{"compound": "BaSrMgSi₂O₇", "space_group": "P2₁, no. 4", "system": "V_Si defect, on the 2a site, fractional coordinates 0.44, 0.47, 0.6", "method": "r2SCAN with HSE06 band edges", "N_unpaired (q = -4)": 0.00}